Simulation summary

Within LDA, Li4Zn2SiGeS8 [C2] (remark: doubtful) is found to have a CBM effective mass of 0.57 m_0. ordered AgInSe1.25S0.75 [No. 1] was studied in WC (remark: doubtful: it includes the strain energy of another functional's geometry), where its ΔH_f equals -0.38 eV atom⁻¹. Within AM05, a gallium substitutional on indium (site 2 of 2) in SrLa5In4 [No. 123] (1 out of 16) is found to have a DOS within ~0.4 eV of E_F of 1.044 states/eV per atom. K3AuBr2 [No. 71] was studied in BEEF-vdW, where its volume per atom equals 39.9 Å3/atom. The (100) surface plane of SrMgSn [No. 62] (12.1 Å slab) was studied in r2SCAN+rVV10 (remark: doubtful: it includes the strain energy of another functional's geometry), where its surface energy equals 1.12 J m-2. Within r²SCAN, the neutral rhodium vacancy in Ir7Rh [No. 225] (supercell size: 32 atoms) is found to have a DOS within ~0.4 eV of E_F of 1.000 states/eV per atom. A nanosheet of Ag2WSe4 [No. 121] (2L) was studied in optB86b-vdW, where its ionization energy equals 5.25 eV. The (100) surface plane of Sr2NiH5 [No. 107] (10.3 Å slab) was studied in MACE-MPA-0 (machine-learned potential), where its surface energy equals 0.69 J m-2. Sc3S4 [No. 139] was studied in r²SCAN, where its unit cell dimension a equals 5.191 Å and its unit-cell parameter c equals 10.28 Å. Within rVV10, P substituting for S in Ge6SSeTe4 [P3m1] (1 in 4) is found to have a ΔE_sub of 1.33 eV. Within r2SCAN+SOC, a neutral nitrogen interstitial defect in Ba2ScP2 [No. 15] (supercell size: 30 atoms) is found to have a DOS within ~0.4 eV of E_F of 0.557 states/eV per atom. Within GGA-PBEsol, a neutral Au vacancy in PdAu [Pmma] (32-atom cell) is found to have a DOS within ~0.4 eV of E_F of 0.999 states/eV per atom. B19 VPt was studied in TM, where its DOS within ~0.2 eV of E_F equals 0.998 states/eV per atom and its avg. Fermi velocity v_F equals 3.144 10⁵ m/s. A neutral fluorine interstitial defect in ordered Hf0.5Zr0.25Ti0.25O2 [No. 111] (supercell size: 24 atoms) was studied in MS0, where its total spin moment per cell equals 1 Bohr magnetons and its maximum site-projected spin moment equals 0.107 Bohr magnetons. Within optPBE-vdW, the (100) surface plane of ordered In0.6Ga0.4Sb [No. 119] (9.0 Å slab) is found to have an electron affinity of 4.23 eV. A molybdenum substitutional on titanium in TiNb2Cu [No. 99] (1 out of 8) was studied in rVV10 (remark: doubtful: it includes the strain energy of another functional's geometry), where its ΔE_sub equals 0.34 eV. Within MS-B86bl, the (001) surface of TiAl [I41/amd] (13.1 Å film) is found to have a work function of 4.00 eV. Cl substituting for O (5-fold site) in YVO3 [Pnma] (1 in 24) was studied in r²SCAN, where its unit cell dimension a equals 5.744 Å, its unit-cell parameter b equals 7.581 Å, its unit-cell parameter c equals 5.309 Å, its mean distance between the dopant and its 2 nearest neighbours equals 2.305 Å and its ΔV/V (per-atom volumes) equals 2.985 %. Within rigid-ion Morse (force field), the (101) surface of rutile SnO2 [P42/mnm] (8.0 Å film) is found to have a surface energy of 2.02 J m-2. A nanosheet of WMo2ReSe8 [No. 6] (1L) was studied in optB86b-vdW, where its DOS within ~0.2 eV of E_F equals 0.478 states/eV per atom. Measurements on Fe2O3 (R-3c) find a mean surface energy of 1.357 J/m². The (100) surface plane of Rh2O3(II)-type Fe2O3 (6.9 Å slab) was studied in HSE (remark: doubtful: it includes the strain energy of another functional's geometry), where its surface energy equals 1.04 J m-2. FePtPd6Ni8 [No. 65] was studied in r²SCAN, where its DOS within ~0.4 eV of E_F equals 0.903 states/eV per atom, its spin polarization near the Fermi level equals -66.08 %, its maximum site-projected spin moment equals 3.361 Bohr magnetons and its mixing energy relative to PtPd3Ni4 and FePd3Ni4 in the I4/mmm structure equals -2.021 meV per atom. Within GGA-PBEsol, a (010) thin film of Ti5TaCo6 (≈12-Å-thick layer, film plane {110} in the underlying cubic frame, outermost Co exchanged for Ni) (remark: doubtful) is found to have a maximum site-projected spin moment of 0.418 Bohr magnetons. The neutral selenium vacancy in K2PdSe2 [No. 71] (supercell size: 35 atoms) was studied in r2SCAN+rVV10, where its calculated widest DOS gap near the Fermi level E_F equals 0.707 eV and its calculated gap between the highest occupied and lowest unoccupied levels equals 0.707 eV. ordered ScCu2Al0.5Ga2.5 [No. 65] was studied in GGA-PBEsol, where its DOS within ~0.4 eV of E_F equals 0.300 states/eV per atom, its Voigt–Reuss–Hill shear modulus equals 64.66 GPa, its modulus of elasticity (Hill average) equals 162.2 GPa, its Γ-point frequency of the computational cell's topmost phonon branch equals 430.1 cm⁻¹, its polycrystalline Poisson's ratio ν (Hill average) equals 0.254 and its polycrystalline longitudinal sound velocity equals 5.461 km s⁻¹. Within GGA-PBEsol, a neutral Cd vacancy (site 4 of 4) in Cd4Hg3Se2Te5 [P1] (28-atom cell, from the pure elements) is found to have a defect formation enthalpy ΔH_f of 2.21 eV. The (100) surface plane of IrB [No. 63] (4.0 Å slab) was studied in r2SCAN+SOC, where its DOS within ~0.2 eV of E_F equals 0.561 states/eV per atom. Within r²SCAN, In substituting for Cd in CdAl2SnO6 [R3] (1 in 7) is found to have a unit cell dimension a of 5.150 Å, a unit-cell parameter c of 13.43 Å, a mean distance between the dopant and its 3 nearest neighbours of 2.115 Å and a ΔV/V (per-atom volumes) of 0.229 %. A nanosheet of ordered Hf0.5Zr0.5STe [No. 8] (1L) was studied in HSE06+D3(BJ), where its electron affinity equals 4.82 eV. Pb7Se6Te [No. 12] was studied in r2SCAN+SOC (remark: doubtful: the gap is so narrow that the bands may be crossed or inverted), where its calculated energy band gap equals 0.08 eV. A nickel substitutional on vanadium in VN [No. 109] (1 out of 18) was studied in r2SCAN-L, where its total spin moment per cell equals 0.938 Bohr magnetons and its maximum site-projected spin moment equals 0.166 Bohr magnetons. Within HSEsol, the (11-20) surface of TiHf2NbC4 [R3m] (8.0 Å film) (remark: doubtful: it includes the strain energy of another functional's geometry) is found to have a surface energy of 3.91 J m-2.